Within r2SCAN ΔSCF, a lanthanum–oxygen divacancy (V_La–V_O) in A-lanthanum oxide (charge -1, on the O site with 4 La at 2.37 to 2.45 Å, atom: O with 3 La at 2.28 to 2.33 Å, 2.5 Å from the defect) (remark: such values missed their lab check) is found to have an O 1s XPS chemical shift vs. the equivalent site in the defect-free crystal of -0.51 eV, a ΔE_B(O 1s) relative to the perfect-crystal O site average of -0.38 eV, an initial-state contribution to the O 1s core-level shift relative to the same site in the perfect crystal of -0.48 eV and a screening contribution to the O 1s binding-energy shift with respect to the corresponding site in the pristine crystal of -0.03 eV.
Within scalar-relativistic r2SCAN, a two-atom system of uncharged Cl and Zr in free space (for the lowest-energy unrestricted determinant found) is found to have a ⟨S²⟩(R = 2 Å) of 3.76.
Within rev-vdW-DF2, Al(C2H5)2(dmap) adsorbed on Al-terminated θ-CuAl2(001) (dmap: 1-dimethylamino-2-propoxide) (remark: this method missed its lab check on binding energies) is found to have a harmonic Gibbs free energy of adsorption at 10 Pa and 200 °C of -0.32 eV, a harmonic Gibbs free energy of adsorption at 10 Pa and 300 °C of -0.02 eV and a harmonic Gibbs free energy of adsorption at 10 Pa and 400 °C of 0.28 eV.
Within HSE06, a carbon–germanium defect pair (C_O–Ge_Si) in α-quartz silica (charge -1, spin 1/2, about C1 symmetry, nucleus: Si with 3 O at 1.63 to 1.65 Å and 1 C at 1.76 Å, 1.76 Å from the atom with the most spin) is found to have a Voronoi spin population of the atom of 0.039 electrons, a s-projected spin magnetization within the atom's PAW sphere of -0.005 electrons, an integrated p spin density inside the atomic PAW sphere of 0.001 electrons and a N_d↑ − N_d↓ in the atom's PAW sphere of 0.014 electrons.
Within HSE06 on r2SCAN geometries, an O atom (bonded to 3 In and 1 Zn; to 4 In and 1 Zn without the defect; 3.10 Å from the defect) at an O vacancy (charge +2; the missing O was bonded to 4 In; nearest metals In at 1.8 Å, In at 2.3 Å, In at 2.7 Å, In at 2.7 Å and In at 3.4 Å) in amorphous In-Zn mixed oxide with a molar In-to-Zn ratio of 1:1 (remark: such values missed their lab check; a learned potential made the glass; the structure isn't a minimum in HSE06; includes a lasting rearrangement of the glass) is found to have a ¹⁷O quadrupolar coupling constant C_Q of 5.43 MHz.
Within TASK, near-interface H interstitial in Si₃N₄/Si(001) (1.6 Å on the Si side of interface 2, coordinated by 2 Si at charge +1 and by 1 Si at charge -1) (remark: one site in one model; the same calculation in HSE06 missed its lab check) is found to have a U_eff (q = 0) of -0.31 eV.
A Ga atom (bonded to 4 O; 3.47 Å from the defect) at an O vacancy holding one H (charge +1; as H on metal; the missing O was bonded to 1 In, 1 Ga and 2 Zn; nearest metals Ga at 1.9 Å, Zn at 2.0 Å, In at 2.1 Å, Zn at 2.6 Å and Ga at 3.5 Å) in amorphous InGaZnO4 (cooled at 270 K/ps) was studied in r2SCAN (remark: such values missed their lab check; a learned potential made the glass), where its quadrupole interaction constant C_Q of the ⁷¹Ga nucleus equals 19.1 MHz and its asymmetry parameter η of the electric field gradient tensor equals 0.41.
the reaction Ir(hfac)* → Ir(CF3C(O)CC(CF3)O)* + H* on Ir(211) (hfac: hexafluoroacetylacetonate) was studied in rev-vdW-DF2 (remark: this method missed its lab check), where its energy barrier for the surface reaction from the adsorbed initial state equals 0.64 eV.
the elementary step CH₃CHCH* → CH₃CCH* + H* at the Al/Sc-terminated (111) surface of Al₃Sc was studied in harmonic transition-state theory on rev-vdW-DF2 (remark: this method missed its lab check on barriers), where its log10 of the forward rate constant in s⁻¹ at 200 °C equals 8.7, its log10 of the forward rate constant in s⁻¹ at 300 °C equals 9.3, its log10 of the forward rate constant in s⁻¹ at 400 °C equals 9.7 and its log10 of the backward rate constant in site⁻¹ s⁻¹ at 300 °C and unit coverages equals 6.3.
Within RPBE on r2SCAN+rVV10 geometries, single Au atom on free-standing monolayer 1H-MoTe₂ with a single Mo vacancy (remark: not checked against measurements; leaving the opening costs more) is found to have a through-sheet diffusion barrier from the deepest site of 1.62 eV.
Within PBE0-D3(BJ)//ωB97X-D3(BJ), gaseous IrCl2Br (name: bromodichloroiridium) is found to have a singlet–triplet electronic energy gap (E_S − E_T) of 0.32 eV and an electronic energy of the quintet relative to the triplet of 0.42 eV.
Within PBE0-D3(BJ), the gas-phase reaction ZnH(vinyl) → ZnH2 + C2H2 (remark: not checked against measurements) is found to have a H_TS − H_reactants at 298 K, single step of 229.6 kJ mol⁻¹ and a one-step activation entropy at 298 K and 1 bar of -1 J/(mol K).
a single adatom of Mo on W(110) with one quarter of its top-layer sites taken by Ta was studied in r2SCAN+rVV10 (remark: the added element's arrangement is assumed), where its shortest distance to an W atom at the most stable adsorption site equals 2.46 Å, its adsorption height at the most stable site, measured from the clean surface's topmost atom equals 1.75 Å, its Bader partial charge at the energetically preferred site equals -0.16 e and its abs(m_s) of the adatom from Hirshfeld partitioning, lowest-energy adsorption site equals 0.00 μ_B.
Within ωB97M-V//ωB97X-D3(BJ), the gas-phase dissociative ionization e⁻ + GaFBr2 → GaBr2⁺ + F + 2 e⁻ (remark: not checked against measurements) is found to have a thermochemical threshold at 0 K of 12.90 eV.
rutile TiO₂ with 4 Ti replaced by Al and 2 oxygen vacancies in a supercell of 16 formula units (lowest-energy configuration in the search, zero-stress geometry, symmetry C2/m) was studied in r2SCAN+rVV10 (remark: not checked against measurements), where its effective coordination number of Al equals 5.9, its greatest distance of any Al atom from its ideal site equals 0.07 Å and its greatest distance of any O atom from its ideal site equals 0.18 Å.
a free-standing (100)-cut membrane of rutile-structured TiO₂ (P42/mnm) comprising 6 cationic layers (2×2 cell, with 3 × (O replaced by 2 F) on each face per 54 Å² cell) was studied in r2SCAN+rVV10 (remark: not checked against measurements), where its γ_surf (mean of both faces, relative to the crystal and free HF and H2O at 0 K) equals -0.28 J m⁻², its ΔE per O → 2 F exchange vs. the bare slab (HF in, H₂O out, negative if favorable) equals -1.619 eV, its absolute electrostatic potential energy difference between the vacuum regions on either side of the slab equals 0.01 eV and its ionisation potential shift relative to the clean slab (measured from the bulk valence band maximum, averaged over the two faces) equals 0.78 eV.
A magnesium dopant on a gallium site (Mg_Ga) in α-gallium nitride (q = -1, n_def = 1 × 10²⁰ cm⁻³, no scattering by free carriers) was studied in HSE06 (partly with r2SCAN force constants) + T-matrix and Boltzmann transport (remark: the same calculation in r2SCAN missed its lab check on dopants that give free carriers; the defect's scattering is probably a little low), where its κ_L (⊥ c, 300 K) equals 171 W/mK and its κ_L ∥ c at room temperature equals 164 W/mK.
cubic Nb₄C₃ [Pm3̄m, no. 221] was studied in rev-vdW-DF2 (remark: has imaginary modes), where its volume equals 12.5 Å³/atom.
Within r2SCAN, a Ga dangling bond (backed by two As and one O) with added Cl near the interface of Al2O3 on cation-terminated In0.5Ga0.5As(001) (distance into In₀.₅Ga₀.₅As from interface 1: 0.4 Å (upper cation-terminated (001) face of In₀.₅Ga₀.₅As, Al₂O₃ overlayer)) (remark: one site in one model; the site was built around H, so may be tight; a lower structure may be missing; not checked against measurements) is found to have a dissociation energy for release of a free Cl atom, defect charge q = 0 in both initial and final states of 4.09 eV, a Cl binding energy E_b (free-atom reference, E_F at the In₀.₅Ga₀.₅As VBM, positive = bound) of 3.53 eV, a Cl binding energy relative to the gas-phase atom (positive when bound, E_F midway between the VBM and CBM of In₀.₅Ga₀.₅As) of 3.63 eV and a binding energy with respect to free atomic chlorine for a Fermi level at the In₀.₅Ga₀.₅As conduction-band edge (positive means favourable) of 3.72 eV.
the SnH + Br⁺ dissociation channel of isolated SnHBr⁺ was studied in ωB97M-V//ωB97X-D3(BJ) (remark: not checked against measurements), where its energy change on dissociation at 0 K equals 6.00 eV.
Within B2GP-PLYP-D3(BJ)//ωB97X-D3(BJ), the gas-phase dissociative ionization e⁻ + C5F10O → (CF3)2CFCO⁺ + CF3 + 2 e⁻ (parent molecule: perfluoro(3-methyl-2-butanone)) (remark: this method's mean absolute error is over its lab check's limit) is found to have a thermochemical threshold at 0 K of 11.78 eV.
the loss of one O atom from adsorbed HCOOH to the Ru(0001) surface, leaving CHOH* and O*, at a CO precoverage of 9.8 per nm² (A = 1.02 nm²) was studied in r2SCAN+rVV10//rev-vdW-DF2 (remark: the same calculation in rev-vdW-DF2 missed its lab check on clean surfaces' barriers), where its energy barrier for the surface reaction from the adsorbed initial state equals 1.50 eV, its activation energy of the reverse reaction from the separately adsorbed products equals 1.53 eV and its transition-state destabilisation relative to the clean surface, both energies referenced to the gas (positive = less stable) equals 0.56 eV.
the gas-phase dissociative ionization e⁻ + InMe2(hfac) → InMe2 + hfac⁺ (rearranged) + 2 e⁻ (hfac: hexafluoroacetylacetonato) was studied in ωB97M-V//ωB97X-D3(BJ) (remark: not checked against measurements), where its thermochemical threshold at 0 K equals 14.43 eV.
the aqueous oxidation of the Si-Si bond of Si(OSiH3)(SiH3)2-SiH3 (a cluster model of silicon under its native oxide) by peracetic acid (3 additional explicit water molecules, 1 M etchant, stepwise oxidation) was studied in ωB97M-V/SMD//B3LYP-D4 (remark: this method missed its lab check), where its gas-phase electronic component of the free-energy barrier at 25 °C equals 90.9 kJ mol⁻¹, its solvation contribution to the Gibbs free energy of activation (implicit solvent, 25 °C) equals -55.5 kJ mol⁻¹, its ΔZPVE term in ΔG‡ (25 °C) equals 2.6 kJ mol⁻¹, its finite-temperature enthalpy correction to the Gibbs free energy barrier (without ZPVE) at 25 °C equals -0.8 kJ mol⁻¹ and its −TΔ‡S (25 °C) equals 59.3 kJ mol⁻¹.